Simulation summary

optB88-vdW gives InSc₂N₃(001) (space group Immm, orthorhombic) (film 9.6 angstroms in thickness) (remark: doubtful: it includes the strain energy of another functional's geometry) a surface energy of 2.8 J/m².

GGA-PBE predicts that Pb₃SSeTe(110) (space group I4mm, tetragonal) (film 9.3 angstroms in thickness) (remark: doubtful: it includes the strain energy of another functional's geometry) has a surface energy of 0.2 J/m².

PET-OMAD-S (machine-learned potential) predicts that InAlPSb(112̄0) (space group P3m1, trigonal) (film 6.4 angstroms in thickness) has a surface energy of 0.4 J/m².

PET-OMAD-S (machine-learned potential) predicts that SbVTe₄(100) (space group Pmn2₁, orthorhombic) (film 3.6 angstroms in thickness) has a surface energy of 0.3 J/m².

PET-OMat-S (machine-learned potential) predicts that PdAu(112̄0) (space group P6̄m2, hexagonal) (film 5.6 angstroms in thickness) has a surface energy of 1.2 J/m².

r²SCAN predicts that SnGeO₄(110) (space group I4₁md, tetragonal) (film 9.4 angstroms in thickness) (remark: doubtful: it includes the strain energy of another functional's geometry) has a surface energy of 1.2 J/m².

Vashishta (force field) gives a (010) slab of SiO₂ (silicon(IV) oxide) (space group Cc, monoclinic) (film 8.7 angstroms in thickness) a surface energy of 0.2 J/m². Experiment gives SiO2 (amorphous, fused silica) a mean surface energy of 0.3 J/m² (approximate, solid-vapour).

r²SCAN+rVV10 gives VCoCu(010) (space group Imm2, orthorhombic) (film 10.5 angstroms in thickness) a surface energy of 3.4 J/m².

r²SCAN+D3(BJ)-ATM predicts that the (100) surface of Ca3GaAl2Sb (space group Imm2) (8.6 Å film) (remark: doubtful: it includes the strain energy of another functional's geometry) has a surface energy of 0.9 J/m².

PET-OMAD-S (machine-learned potential) gives HfZrC₂(110) (space group P4/mmm, tetragonal) (film 7.0 angstroms in thickness) a surface energy of 1.9 J/m².

GGA-PBEsol predicts that a (100) slab of MgSiO₃ (magnesium metasilicate) (space group C2/m, monoclinic) (film 15.5 angstroms in thickness) has a surface energy of 1.1 J/m².

SevenNet-0 (machine-learned potential) predicts that Ce₂BiO₂(101) (space group I4/mmm, tetragonal) (film 3.8 angstroms in thickness) has a surface energy of 0.9 J/m².

MACE-MPA-0 (machine-learned potential) predicts that L10 iron palladium(110) (film 11.5 angstroms in thickness) has a surface energy of 1.7 J/m².

PET-OMAD-S (machine-learned potential) gives the (11-20) surface of B2NP (space group R3m) (7.2 Å film) a surface energy of 0.8 J/m².

PET-OMAD-S+D3(BJ) (machine-learned potential) gives the (11-20) surface of InGa4Sb5 (space group R3m) (4.4 Å film) a surface energy of 0.7 J/m².

GGA-PBEsol predicts that the (11-20) surface of AlB2-type TaB2 (space group P6/mmm) (7.7 Å film) has a surface energy of 2.6 J/m².

r²SCAN+D4 predicts that the (11-20) surface of anti-CdCl2-type Cs2O (space group R-3m) (8.3 Å film) (remark: doubtful: it includes the strain energy of another functional's geometry) has a surface energy of 0.2 J/m².

PET-OMat-S (machine-learned potential) gives AuCd(112̄0) (space group R3̄m, rhombohedral) (film 10.5 angstroms in thickness) a surface energy of 0.5 J/m².

GGA-PBE gives half-Heusler LuAuSn(110) (film 4.7 angstroms in thickness) a surface energy of 1.1 J/m².

LDA gives the (001) surface of NbH (space group I4/mmm) (11.8 Å film) (remark: doubtful: it includes the strain energy of another functional's geometry) a surface energy of 3.0 J/m².

LDA gives WMoN(110) (space group I4₁md, tetragonal) (film 6.0 angstroms in thickness) (remark: doubtful: it includes the strain energy of another functional's geometry) a surface energy of 3.2 J/m².

MACE-MPA-0 (machine-learned potential) gives MoSn₂(0001) (space group P6₂22, hexagonal) (film 12.3 angstroms in thickness) a surface energy of 0.7 J/m².

r²SCAN predicts that the (110) surface of TiRu2Cu (space group P4/mmm) (8.7 Å film) (remark: doubtful: it includes the strain energy of another functional's geometry) has a surface energy of 2.1 J/m².

PET-MAD-S 1.6 (machine-learned potential) gives tetragonal germanium oxide(001) (film 7.2 angstroms in thickness) a surface energy of 2.4 J/m².